Simulation summary

Compound & Space group & System & Theory & Remark & Average outward movement of the atoms coordinating the defect site [angstrom] & Maximum change in position of a host atom [angstrom] \\
\hline
ScAuOSe & P2$_1$, no. 4 & neutral Se on the Au site (6-fold site), cell size N$_{atoms}$ = 32 & DFT (PBEsol) & doubtful: the cell, or its vacuum, may be too small for this result & 0.163 & 0.267 \\
Hf$_5$Fe$_2$Au & I4/mcm, no. 140 & neutral vacant Fe site, cell size N$_{atoms}$ = 32 & DFT (r2SCAN) & - & 0.052 & 0.116 \\
chalcopyrite GaAlAs$_2$ & - & neutral Ga on the As site, cell size N$_{atoms}$ = 40 & DFT (r2SCAN) & - & 0.045 & 0.099 \\
Mo$_2$STe$_3$ & P3m1, no. 156 & neutral vacant Te site (site 2 of 3), cell size N$_{atoms}$ = 24 & rev-vdW-DF2 & - & -0.094 & 0.120 \\
Ti$_2$NbCN$_2$ & I4/mmm, no. 139 & neutral vacant Ti site, cell size N$_{atoms}$ = 30 & DFT (r2SCAN) & - & 0.092 & 0.158 \\
MgCdZn$_8$Te$_{10}$ & P1, no. 1 & neutral vacant Te site (site 6 of 10), cell size N$_{atoms}$ = 40 & DFT (r2SCAN) & - & -0.092 & 1.105 \\
Na$_2$CS$_3$ & C2/c, no. 15 & neutral S on the C site, cell size N$_{atoms}$ = 36 & DFT (r2SCAN) & - & 0.196 & 0.370 \\
Mg$_2$Cd$_3$S$_5$ & R3m, no. 160 & neutral vacant S site (site 4 of 5), cell size N$_{atoms}$ = 30 & DFT (r2SCAN) & - & -0.323 & 0.430 \\
In3Ga5Se5S3 & P3m1 & neutral S-on-Se antisite (site 2 of 5), 64-atom cell & r2SCAN+D3(BJ) & - & -0.038 & 0.038 \\
V$_2$RhC & P6$_3$/mmc, no. 194 & neutral vacant Rh site, cell size N$_{atoms}$ = 32 & DFT (r2SCAN) & - & -0.021 & 0.058 \\
In$_7$P$_2$Sb$_5$ & Cm, no. 8 & neutral vacant In site (site 7 of 7), cell size N$_{atoms}$ = 42 & DFT (r2SCAN) & - & -0.347 & 0.477 \\
InGaAl2S6 & C2/c, no. 15 & neutral In vacancy, 40-atom supercell & DFT (r2SCAN) & - & 0.373 & 0.819 \\
La$_2$RuPt$_3$As$_4$ & P$\bar{4}$m2, no. 115 & neutral La on the Pt site (4-fold site), cell size N$_{atoms}$ = 30 & DFT (r2SCAN) & - & 0.218 & 0.219 \\
Zr4Zn3Al & P4/mmm & neutral Al-on-Zn antisite (site 1 of 2), 32-atom cell & DFT (r2SCAN) & - & 0.016 & 0.026 \\
Sr$_2$Au$_4$GaAl$_3$ & P$\bar{4}$m2, no. 115 & neutral vacant Sr site, cell size N$_{atoms}$ = 30 & DFT (r2SCAN) & - & -0.035 & 0.162 \\
Sr$_3$AuIn$_3$Ge$_2$ & P31m, no. 157 & neutral In on the Ge site, cell size N$_{atoms}$ = 27 & DFT (PBEsol) & - & 0.050 & 0.067 \\